| compound | symmetry | case | theory | frequency of the softest zone-centre optic mode with a machine-learning interatomic potential (negative when imaginary) [cm⁻¹] | highest Γ-point phonon frequency without LO-TO splitting (machine-learning potential) [cm⁻¹] | phonon ω_min over cell-doubling q (ML potential, < 0 if imaginary) [cm⁻¹] | largest imaginary phonon frequency from a machine-learning potential (given as negative, 0 if none) [cm⁻¹] | highest phonon wavenumber calculated with a machine-learning force field [cm⁻¹] | average phonon frequency from a machine-learning interatomic potential [cm⁻¹] |
|---|---|---|---|---|---|---|---|---|---|
| monoclinic Na3LiBe2F8 | C2/c | element: Na | a learned potential, harmonic, on a structure that the potential relaxed and DFT didn't | 58 | 948 | 43 | 0 | 979 | 341 |